Simulation summary

LAK with a full core hole on r2SCAN geometries run on amorphous In-Ga-Zn-O (In:Ga:Zn = 1:2:1), O atom (neighbours Zn at 1.99 Å (which has 4 O), In at 2.16 Å (6 O), Ga at 2.18 Å (5 O), In at 2.23 Å (6 O)), defect-free, quenched sample 5, 1 eV broadening, energy scale calibrated to ZnO's measured peak (remark: not checked against measurements; a learned potential made the glass) finished: O K-edge absorption intensity at the top of peak 1 of 2 (as a cross section) = 1.01 Mb, O K-edge XAS peak cross-section (peak 2 of 2) = 0.73 Mb
r2SCAN with a full core hole run on amorphous Ga-Zn mixed oxide with a molar Ga-to-Zn ratio of 5:1, O atom (neighbours Ga at 1.87 Å (which has 5 O), Zn at 1.90 Å (3 O), Ga at 1.92 Å (6 O)), defect-free, quenched sample 4, 1 eV broadening, energy scale calibrated to ZnO's measured peak (remark: not checked against measurements; a learned potential made the glass) finished: O K-edge absorption intensity at the top of peak 1 of 3 (as a cross section) = 1.12 Mb, O K-edge XAS peak cross-section (peak 2 of 3) = 0.70 Mb, O K-edge XANES peak cross-section (peak 3 of 3) = 0.83 Mb
r2SCAN with a full core hole run on amorphous In-Ga-Zn-O (In:Ga:Zn = 2:3:1), O atom (neighbours Ga at 1.90 Å (which has 5 O), In at 2.16 Å (5 O), In at 2.17 Å (6 O); 3.92 Å from the defect) at an O vacancy (charge 0; the missing O was bonded to 1 In and 2 Ga; nearest metals Ga at 1.4 Å, Ga at 1.7 Å, In at 2.3 Å, Ga at 3.5 Å and Zn at 3.6 Å), 1 eV broadening, energy scale calibrated to ZnO's measured peak (remark: not checked against measurements; a learned potential made the glass) finished: O K-edge absorption intensity at the top of peak 1 of 3 (as a cross section) = 1.15 Mb, O K-edge XAS peak cross-section (peak 2 of 3) = 0.75 Mb, O K-edge XANES peak cross-section (peak 3 of 3) = 0.51 Mb
r2SCAN with a full core hole run on amorphous In-Ga-Zn-O (In:Ga:Zn = 2:1:3), O atom (neighbours Ga at 1.86 Å (which has 4 O), Zn at 1.98 Å (4 O), Zn at 2.06 Å (4 O), In at 2.25 Å (6 O)), defect-free, quenched sample 6, 1 eV broadening, energy scale calibrated to ZnO's measured peak (remark: not checked against measurements; a learned potential made the glass) finished: O K-edge absorption intensity at the top of peak 1 of 3 (as a cross section) = 1.14 Mb, O K-edge XAS peak cross-section (peak 2 of 3) = 0.93 Mb, O K-edge XANES peak cross-section (peak 3 of 3) = 0.35 Mb
LAK with a full core hole on r2SCAN geometries run on amorphous Ga-Zn mixed oxide with a molar Ga-to-Zn ratio of 1:5, O atom (neighbours Ga at 1.85 Å (which has 4 O), Zn at 1.93 Å (4 O), Zn at 1.96 Å (4 O); 3.1 Å from the defect) at an O vacancy (charge 0; the missing O was bonded to 4 Zn; nearest metals Zn at 1.6 Å, Zn at 1.7 Å, Zn at 1.9 Å, Zn at 2.4 Å and Zn at 3.1 Å), 1 eV broadening, energy scale calibrated to ZnO's measured peak (remark: not checked against measurements; a learned potential made the glass) finished: O K-edge absorption intensity at the top of peak 1 of 2 (as a cross section) = 1.11 Mb, O K-edge XAS peak cross-section (peak 2 of 2) = 0.41 Mb
r2SCAN with a full core hole run on amorphous In-Zn mixed oxide with a molar In-to-Zn ratio of 1:2, O atom (neighbours Zn at 2.04 Å (which has 4 O), In at 2.12 Å (5 O), In at 2.16 Å (6 O), In at 2.25 Å (6 O)), defect-free, quenched sample 1, 1 eV broadening, energy scale calibrated to ZnO's measured peak (remark: not checked against measurements; a learned potential made the glass) finished: O K-edge absorption intensity at the top of peak 1 of 2 (as a cross section) = 0.94 Mb, O K-edge XAS peak cross-section (peak 2 of 2) = 1.01 Mb
LAK with a full core hole on r2SCAN geometries run on amorphous In-Ga-Zn-O (In:Ga:Zn = 2:1:1), O atom (neighbours In at 2.03 Å (which has 5 O), In at 2.10 Å (6 O), In at 2.12 Å (6 O)), defect-free, quenched sample 6, 1 eV broadening, energy scale calibrated to ZnO's measured peak (remark: not checked against measurements; a learned potential made the glass) finished: O K-edge absorption intensity at the top of peak 1 of 3 (as a cross section) = 1.08 Mb, O K-edge XAS peak cross-section (peak 2 of 3) = 0.78 Mb, O K-edge XANES peak cross-section (peak 3 of 3) = 0.42 Mb
LAK with a full core hole on r2SCAN geometries run on amorphous In-Ga mixed oxide with a molar In-to-Ga ratio of 1:1, O atom (neighbours In at 2.04 Å (which has 5 O), In at 2.05 Å (6 O), In at 2.16 Å (5 O)), defect-free, quenched sample 6, 1 eV broadening, energy scale calibrated to ZnO's measured peak (remark: not checked against measurements; a learned potential made the glass) finished: O K-edge absorption intensity at the top of peak 1 of 5 (as a cross section) = 1.11 Mb, O K-edge XAS peak cross-section (peak 2 of 5) = 0.69 Mb, O K-edge XANES peak cross-section (peak 3 of 5) = 0.50 Mb, absolute height of the 4th of 5 oxygen K-edge XAS peaks = 0.57 Mb, absolute height of the 5th of 5 oxygen K-edge XAS peaks = 0.49 Mb
r2SCAN with half a core hole run on amorphous In-Ga-Zn-O (In:Ga:Zn = 3:2:1), O atom (neighbours Ga at 1.84 Å (which has 5 O), In at 2.03 Å (5 O), In at 2.15 Å (6 O)), defect-free, quenched sample 4, 1 eV broadening, energy scale calibrated to ZnO's measured peak (remark: not checked against measurements; a learned potential made the glass) finished: O K-edge peak absorption cross section (single peak) = 1.31 Mb
LAK with a full core hole on r2SCAN geometries run on amorphous Ga-Zn mixed oxide with a molar Ga-to-Zn ratio of 1:2, O atom (neighbours Ga at 1.86 Å (which has 4 O), Zn at 1.88 Å (4 O), Zn at 2.00 Å (4 O)), defect-free, quenched sample 2, 1 eV broadening, energy scale calibrated to ZnO's measured peak (remark: not checked against measurements; a learned potential made the glass) finished: O K-edge absorption intensity at the top of peak 1 of 2 (as a cross section) = 1.04 Mb, O K-edge XAS peak cross-section (peak 2 of 2) = 0.42 Mb
r2SCAN with a full core hole run on InGaZnO₄ quenched into the amorphous state at 3 K ps⁻¹, O atom (neighbours Ga at 1.84 Å (which has 4 O), Zn at 1.95 Å (4 O), In at 2.12 Å (5 O)), defect-free, quenched sample 7, 1 eV broadening, energy scale calibrated to ZnO's measured peak (remark: not checked against measurements; a learned potential made the glass) finished: O K-edge absorption intensity at the top of peak 1 of 3 (as a cross section) = 0.87 Mb, O K-edge XAS peak cross-section (peak 2 of 3) = 0.89 Mb, O K-edge XANES peak cross-section (peak 3 of 3) = 0.38 Mb
LAK with a full core hole on r2SCAN geometries run on In₂O₃ in the amorphous state, O atom (neighbours In at 2.08 Å (which has 5 O), In at 2.17 Å (6 O), In at 2.20 Å (6 O), In at 2.58 Å (6 O)), defect-free, quenched sample 5, 1 eV broadening, energy scale calibrated to ZnO's measured peak (remark: not checked against measurements; a learned potential made the glass) finished: O K-edge absorption intensity at the top of peak 1 of 2 (as a cross section) = 1.07 Mb, O K-edge XAS peak cross-section (peak 2 of 2) = 0.76 Mb
LAK with a full core hole on r2SCAN geometries run on amorphous In-Ga-Zn oxide (In:Ga:Zn = 5:1:6), O atom (neighbours Zn at 1.95 Å (which has 4 O), Zn at 2.01 Å (5 O), Zn at 2.04 Å (4 O), Zn at 2.07 Å (4 O)), defect-free, quenched sample 5, 1 eV broadening, energy scale calibrated to ZnO's measured peak (remark: not checked against measurements; a learned potential made the glass) finished: O K-edge peak absorption cross section (single peak) = 1.14 Mb
r2SCAN with a full core hole run on amorphous In-Ga mixed oxide with a molar In-to-Ga ratio of 1:5, O atom (of a hydroxyl; neighbours Ga at 1.89 Å (which has 4 O), Ga at 2.03 Å (6 O); H at 0.974 Å; 0.97 Å from the defect) at interstitial H (charge +1; as a hydroxyl; nearest metals Ga at 2.3 Å, Ga at 2.5 Å, Ga at 2.5 Å, Ga at 2.7 Å and Ga at 3.2 Å), 1 eV broadening, energy scale calibrated to ZnO's measured peak (remark: not checked against measurements; a learned potential made the glass) finished: O K-edge absorption intensity at the top of peak 1 of 3 (as a cross section) = 1.57 Mb, O K-edge XAS peak cross-section (peak 2 of 3) = 1.04 Mb, O K-edge XANES peak cross-section (peak 3 of 3) = 0.58 Mb
r2SCAN with half a core hole run on amorphous In-Ga oxide (In:Ga = 2:1), O atom (of a hydroxyl; neighbours Ga at 1.92 Å (which has 4 O), Ga at 2.17 Å (5 O), In at 2.37 Å (6 O); H at 0.994 Å; 0.99 Å from the defect) at interstitial H (charge +1; as a hydroxyl; nearest metals Ga at 2.2 Å, Ga at 2.5 Å, In at 2.7 Å, In at 2.8 Å and Ga at 2.8 Å), 1 eV broadening, energy scale calibrated to ZnO's measured peak (remark: not checked against measurements; a learned potential made the glass) finished: O K-edge peak absorption cross section (single peak) = 1.79 Mb
r2SCAN with a full core hole run on amorphous In-Ga oxide (In:Ga = 3:1), O atom (neighbours Ga at 1.88 Å (which has 4 O), In at 2.17 Å (5 O), In at 2.19 Å (6 O), In at 2.29 Å (6 O)), defect-free, quenched sample 5, 1 eV broadening, energy scale calibrated to ZnO's measured peak (remark: not checked against measurements; a learned potential made the glass) finished: O K-edge absorption intensity at the top of peak 1 of 3 (as a cross section) = 1.16 Mb, O K-edge XAS peak cross-section (peak 2 of 3) = 0.90 Mb, O K-edge XANES peak cross-section (peak 3 of 3) = 0.53 Mb
r2SCAN with a full core hole run on amorphous In-Ga-Zn-O (In:Ga:Zn = 10:1:1), O atom (neighbours In at 2.05 Å (which has 5 O), In at 2.07 Å (6 O), In at 2.12 Å (5 O)), defect-free, quenched sample 5, 1 eV broadening, energy scale calibrated to ZnO's measured peak (remark: not checked against measurements; a learned potential made the glass) finished: O K-edge absorption intensity at the top of peak 1 of 2 (as a cross section) = 1.09 Mb, O K-edge XAS peak cross-section (peak 2 of 2) = 0.61 Mb
LAK with a full core hole on r2SCAN geometries run on amorphous In-Zn oxide (In:Zn = 1:1), O atom (neighbours Zn at 1.89 Å (which has 4 O), Zn at 1.96 Å (4 O), In at 2.11 Å (5 O)), defect-free, quenched sample 7, 1 eV broadening, energy scale calibrated to ZnO's measured peak (remark: not checked against measurements; a learned potential made the glass) finished: O K-edge absorption intensity at the top of peak 1 of 4 (as a cross section) = 0.82 Mb, O K-edge XAS peak cross-section (peak 2 of 4) = 0.66 Mb, O K-edge XANES peak cross-section (peak 3 of 4) = 0.44 Mb, absolute height of the 4th of 4 oxygen K-edge XAS peaks = 0.41 Mb
LAK with a full core hole on r2SCAN geometries run on amorphous In-Zn mixed oxide with a molar In-to-Zn ratio of 5:1, O atom (neighbours In at 2.02 Å (which has 5 O), In at 2.09 Å (5 O), In at 2.10 Å (3 O); 2.88 Å from the defect) at an O vacancy (charge 0; the missing O was bonded to 1 In and 2 Zn; nearest metals In at 1.7 Å, Zn at 1.7 Å, Zn at 2.6 Å, In at 3.5 Å and In at 3.6 Å), 1 eV broadening, energy scale calibrated to ZnO's measured peak (remark: not checked against measurements; a learned potential made the glass) finished: O K-edge absorption intensity at the top of peak 1 of 4 (as a cross section) = 0.97 Mb, O K-edge XAS peak cross-section (peak 2 of 4) = 0.62 Mb, O K-edge XANES peak cross-section (peak 3 of 4) = 0.55 Mb, absolute height of the 4th of 4 oxygen K-edge XAS peaks = 0.41 Mb
r2SCAN with half a core hole run on amorphous In-Ga-Zn-O (In:Ga:Zn = 1:4:1), O atom (neighbours Ga at 1.82 Å (which has 4 O), Zn at 1.87 Å (4 O), Zn at 1.95 Å (4 O)), defect-free, quenched sample 6, rearranged to a lower form, 1 eV broadening, energy scale calibrated to ZnO's measured peak (remark: not checked against measurements; a learned potential made the glass) finished: O K-edge peak absorption cross section (single peak) = 1.50 Mb
r2SCAN with half a core hole run on amorphous In-Ga-Zn oxide (In:Ga:Zn = 1:3:6), O atom (neighbours Zn at 1.98 Å (which has 4 O), Zn at 1.99 Å (4 O), Zn at 2.01 Å (4 O), In at 2.18 Å (3 O); 1.54 Å from the defect) at an O vacancy (charge 0; the missing O was bonded to 1 In, 1 Ga and 2 Zn; nearest metals In at 1.6 Å, Ga at 1.9 Å, Zn at 2.1 Å, Zn at 2.1 Å and Zn at 3.5 Å), 1 eV broadening, energy scale calibrated to ZnO's measured peak (remark: not checked against measurements; a learned potential made the glass) finished: O K-edge absorption intensity at the top of peak 1 of 3 (as a cross section) = 1.36 Mb, O K-edge XAS peak cross-section (peak 2 of 3) = 0.64 Mb, O K-edge XANES peak cross-section (peak 3 of 3) = 0.53 Mb
r2SCAN with a full core hole run on amorphous In-Ga mixed oxide with a molar In-to-Ga ratio of 1:2, O atom (neighbours Ga at 1.93 Å (which has 4 O), In at 2.17 Å (5 O), In at 2.25 Å (5 O), In at 2.37 Å (6 O)), defect-free, quenched sample 4, 1 eV broadening, energy scale calibrated to ZnO's measured peak (remark: not checked against measurements; a learned potential made the glass) finished: O K-edge absorption intensity at the top of peak 1 of 3 (as a cross section) = 1.41 Mb, O K-edge XAS peak cross-section (peak 2 of 3) = 0.92 Mb, O K-edge XANES peak cross-section (peak 3 of 3) = 0.86 Mb
LAK with a full core hole on r2SCAN geometries run on amorphous In-Ga-Zn-O (In:Ga:Zn = 3:1:1), O atom (neighbours Ga at 1.85 Å (which has 5 O), In at 2.09 Å (5 O), In at 2.21 Å (6 O)), defect-free, quenched sample 7, 1 eV broadening, energy scale calibrated to ZnO's measured peak (remark: not checked against measurements; a learned potential made the glass) finished: O K-edge absorption intensity at the top of peak 1 of 3 (as a cross section) = 0.75 Mb, O K-edge XAS peak cross-section (peak 2 of 3) = 0.84 Mb, O K-edge XANES peak cross-section (peak 3 of 3) = 0.43 Mb
r2SCAN with a full core hole run on amorphous In-Zn mixed oxide with a molar In-to-Zn ratio of 2:1, O atom (neighbours In at 2.06 Å (which has 5 O), In at 2.17 Å (6 O), In at 2.25 Å (6 O), In at 2.30 Å (5 O)), defect-free, quenched sample 7, 1 eV broadening, energy scale calibrated to ZnO's measured peak (remark: not checked against measurements; a learned potential made the glass) finished: O K-edge absorption intensity at the top of peak 1 of 3 (as a cross section) = 1.33 Mb, O K-edge XAS peak cross-section (peak 2 of 3) = 0.64 Mb, O K-edge XANES peak cross-section (peak 3 of 3) = 0.42 Mb
r2SCAN with half a core hole run on amorphous In-Ga-Zn-O (In:Ga:Zn = 4:1:1), O atom (neighbours Ga at 1.80 Å (which has 4 O), Ga at 1.91 Å (5 O), In at 2.08 Å (5 O)), defect-free, quenched sample 6, 1 eV broadening, energy scale calibrated to ZnO's measured peak (remark: not checked against measurements; a learned potential made the glass) finished: O K-edge absorption intensity at the top of peak 1 of 3 (as a cross section) = 1.12 Mb, O K-edge XAS peak cross-section (peak 2 of 3) = 0.91 Mb, O K-edge XANES peak cross-section (peak 3 of 3) = 0.88 Mb
r2SCAN with a full core hole run on amorphous Ga-Zn oxide (Ga:Zn = 1:1), O atom (neighbours Zn at 1.96 Å (which has 4 O), Zn at 1.98 Å (4 O), Zn at 2.02 Å (4 O), Zn at 2.09 Å (5 O)), defect-free, quenched sample 2, 1 eV broadening, energy scale calibrated to ZnO's measured peak (remark: not checked against measurements; a learned potential made the glass) finished: O K-edge absorption intensity at the top of peak 1 of 2 (as a cross section) = 0.98 Mb, O K-edge XAS peak cross-section (peak 2 of 2) = 1.18 Mb
r2SCAN with a full core hole run on Ga₂O₃ in the amorphous state, O atom (neighbours Ga at 1.86 Å (which has 4 O), Ga at 1.87 Å (4 O), Ga at 1.92 Å (4 O); 2.36 Å from the defect) at an O vacancy (charge 0; the missing O was bonded to 3 Ga; nearest metals Ga at 1.6 Å, Ga at 1.8 Å, Ga at 2.1 Å, Ga at 3.1 Å and Ga at 3.3 Å), 1 eV broadening, energy scale calibrated to ZnO's measured peak (remark: not checked against measurements; a learned potential made the glass) finished: O K-edge absorption intensity at the top of peak 1 of 4 (as a cross section) = 1.06 Mb, O K-edge XAS peak cross-section (peak 2 of 4) = 1.01 Mb, O K-edge XANES peak cross-section (peak 3 of 4) = 0.71 Mb, absolute height of the 4th of 4 oxygen K-edge XAS peaks = 0.53 Mb
LAK with a full core hole on r2SCAN geometries run on amorphous In-Ga-Zn-O (In:Ga:Zn = 4:2:3), O atom (neighbours Ga at 1.88 Å (which has 4 O), Zn at 1.97 Å (4 O), Zn at 2.08 Å (4 O), In at 2.18 Å (6 O)), defect-free, quenched sample 5, 1 eV broadening, energy scale calibrated to ZnO's measured peak (remark: not checked against measurements; a learned potential made the glass) finished: O K-edge absorption intensity at the top of peak 1 of 3 (as a cross section) = 1.06 Mb, O K-edge XAS peak cross-section (peak 2 of 3) = 0.95 Mb, O K-edge XANES peak cross-section (peak 3 of 3) = 0.43 Mb